Computed values

Compound & Space group & System & Functional & Result \\
\hline
Fe7CoB4 & Amm2 & neutral Co-on-Fe antisite (site 5 of 5), 36-atom cell & HSE & density of states within about 0.4 eV of the Fermi level 0.306 states/eV per atom; spin polarisation near the Fermi level -22.14 %; net spin moment of the cell 58.58 μB; largest spin moment on one atom 3.034 μB \\
Co6SiGe2 & P-62m, #189 & As on the Ge site, 1/6 substitution & GGA-PBEsol & density of states within about 0.4 eV of the Fermi level 1.245 states/eV per atom; spin polarisation near the Fermi level -52.42 %; net spin moment of the cell 15.22 μB; largest spin moment on one atom 0.963 μB \\
CaTi2Ir3 & P4/mmm & neutral Ca vacancy, 54-atom cell & GGA-PBEsol & density of states within about 0.4 eV of the Fermi level 0.564 states/eV per atom \\
Sc6RuCo & I4/mmm, #139 & neutral Sc monovacancy (4-fold site), supercell size: 32 atoms & GGA-PBEsol & density of states within about 0.4 eV of the Fermi level 1.229 states/eV per atom; spin polarisation near the Fermi level 3.05 %; largest spin moment on one atom 0.237 μB \\
CoPtNi3Al5 & P4mm & Ga substituting for Al (site 5 of 5), 1 in 20 & GGA-PBEsol & density of states within about 0.4 eV of the Fermi level 0.468 states/eV per atom \\
TiNi4Cu & F-43m, #216 & Hf on the Ti site, 1/4 substitution & r²SCAN & density of states within about 0.4 eV of the Fermi level 0.684 states/eV per atom \\
L21 TiCu2Al & - & Nb on the Cu site, 1/16 substitution & GGA-PBEsol & density of states within about 0.4 eV of the Fermi level 0.502 states/eV per atom \\
SrLaSi4 & I-4m2, #119 & neutral Sr monovacancy, supercell size: 30 atoms & r²SCAN & density of states within about 0.4 eV of the Fermi level 0.286 states/eV per atom \\
Mo3Ir & Pm-3n & Re substituting for Ir, 1 in 8 & GGA-PBEsol & density of states within about 0.4 eV of the Fermi level 1.023 states/eV per atom \\
Co7Cu & R-3m & Ga substituting for Co (site 4 of 4), 14.3% Ga & OFR2 & density of states within about 0.4 eV of the Fermi level 0.902 states/eV per atom; spin polarisation near the Fermi level -64.66 %; net spin moment of the cell 10.16 μB; largest spin moment on one atom 1.773 μB \\
Mg2Sc2CoPd7Ga4 & Immm, #71 & two dopants in close proximity & r²SCAN & density of states within about 0.4 eV of the Fermi level 0.487 states/eV per atom; interaction energy of the pair (negative for attraction) 0.577 eV \\
Cu2Ru10Ir15Co9 & P31m & close pair & r²SCAN & density of states within about 0.4 eV of the Fermi level 0.936 states/eV per atom; spin polarisation near the Fermi level -2.32 %; net spin moment of the cell 19.38 μB; largest spin moment on one atom 1.989 μB; interaction energy of the pair (negative for attraction) -0.020 eV \\
Ti3Mo3PtAl & R3, #146 & Ga on the Al site, 1/4 substitution & HSE & density of states within about 0.4 eV of the Fermi level 0.641 states/eV per atom \\
delta-Cr & - & substitutional Ti atom (14-fold site), 1/32 substitution & r2SCAN-L & density of states within about 0.4 eV of the Fermi level 0.811 states/eV per atom \\
ordered Hf0.5Zr0.5Zn2 & F-43m, #216 & neutral Zn monovacancy, supercell size: 24 atoms & LAK & density of states within about 0.4 eV of the Fermi level 0.896 states/eV per atom \\
Nb2Mn3Ge & R-3m & neutral Ge-on-Nb antisite, 24-atom cell & revTPSS & density of states within about 0.4 eV of the Fermi level 0.971 states/eV per atom; spin polarisation near the Fermi level 23.16 %; largest spin moment on one atom 1.791 μB \\